We ran PBEsol on r²SCAN geometries on Rh_Ta substitutional defect in amorphous Ta39Al14N47 (mean over sites) (remark: not checked against measurements; a learned potential made the glass; only 1 site gave a value; sites were chosen for an easy hop of the host's atom) and found that its binding energy to a neighbouring Ta vacancy (positive if they attract) is -0.44 eV and its activation energy of the vacancy hop relative to Ta's own (barrier difference less binding) is 0.46 eV.